Computed values

[DD-PBE0 on HSE06 geometries] monoclinic gallium oxide, nearest-neighbor Be_{Ga}–Zr_{Ga} pair, charge +1, spin 1/2, on the Ga site with 4 O at a mean 1.84 Å and the Ga site with 6 O at a mean 2.00 Å, about C1 symmetry, nucleus: Ga with 4 O at 1.83 to 1.88 Å, 3.35 Å from the atom with the most spin (remark: the isotropic part lacks core polarization): Fermi contact term for ⁶⁹Ga = -3.02 MHz, ⁶⁹Ga anisotropic hyperfine parameter b (A∥ = a + 2b) = 0.42 MHz
[PBEsol on HSE06 geometries] zinc-blende GaAs in F-43m, interstitial Ti, charge +2, spin 1, about C3v symmetry, nucleus: Ga with 4 As at 2.44 to 2.49 Å, 4.7 Å from the atom with the most spin, mean of 6 alike (remark: the isotropic part lacks core polarization): Fermi contact term for ⁶⁹Ga = 17.4 MHz, ⁶⁹Ga anisotropic hyperfine parameter b (A∥ = a + 2b) = 0.63 MHz
[r2SCAN on HSE06 geometries] wurtzite gallium nitride, nearest-neighbor Be_{Ga}–V_{N} pair, charge +1, spin 1/2, about C3v symmetry, nucleus: Ga with 4 N at 1.94 to 1.95 Å, 3.22 Å from the atom with the most spin (remark: this charge is never the stable one; rough, as it's sensitive to the k-mesh; the isotropic part lacks core polarization; in a test radical the isotropic part was over 25% off the all-electron value): Fermi contact term for ⁶⁹Ga = 25.1 MHz, ⁶⁹Ga anisotropic hyperfine parameter b (A∥ = a + 2b) = 0.85 MHz
[r2SCAN on HSE06 geometries] zinc-blende gallium phosphide, nearest-neighbor O_{P}–S_{P} pair, charge +1, spin 1/2, about Cs symmetry, nucleus: Ga with 4 P at 2.35 to 2.36 Å, 3.93 Å from the atom with the most spin, mean of 2 alike (remark: this charge is never the stable one; the isotropic part lacks core polarization; in a test radical the isotropic part was over 25% off the all-electron value): Fermi contact term for ⁶⁹Ga = 81.7 MHz, ⁶⁹Ga anisotropic hyperfine parameter b (A∥ = a + 2b) = 5.66 MHz